{"formula": "the gas-phase dissociation BH3(thf) → BH2(thf) + H", "case": "thf: tetrahydrofuran", "xc": "PBE0-D3(BJ)//ωB97X-D3(BJ)", "remark": "not checked against measurements", "bond dissociation energy at 0 K [eV]": 4.13}
{"formula": "gas-phase dissociation GaHEt → GaEt + H", "xc": "PBE0-D3(BJ)//ωB97X-D3(BJ)", "remark": "not checked against measurements", "bond dissociation energy at 0 K [eV]": 1.66}